Simulation summary

According to r2SCAN, TaRuP (Pnma) has a share of sunlight that a flat surface absorbs of 44 %, a transmittance of daylight through a film 200 nm thick of 0.00 %, a plasmonic quality −ε1/ε2 at 555 nm of 0.00, a reflectance at 555 nm of 55 % and a contrast of the reflectance between polarisations at 555 nm of 10 points.

At the r2SCAN+rVV10 level, SnHgS (Cmme) shows a ratio of the second-greatest to the greatest of the three principal plasma energies of 0.75, a share of sunlight that a flat surface absorbs of 52 %, a transmittance of daylight through a film 200 nm thick of 0.00 %, a plasmonic quality −ε1/ε2 at 555 nm of 0.00, a reflectance at 555 nm of 48 % and a contrast of the reflectance between polarisations at 555 nm of 17 points.

At the PBEsol, with HSE06's band energies level, CdI2-type tin diselenide shows an acoustic phonons' share of the electrons' resistance, to the nearest 5% of 10 %, a momentum relaxation time of electrons of 18 fs, an electron mobility from full matrix elements, along the best axis of 100 cm²/(V s), a size of the Seebeck coefficient with 10¹⁸ electrons per cm³, by that model of 470 μV/K, an electrons' density-of-states mass on HSE06's bands of 1.26 mₑ and an electron mobility in the basal plane of 100 cm²/(V s).

According to r2SCAN, a tetragonal copper(I) sulfide(104) slab has a surface energy of 0.48 J/m2.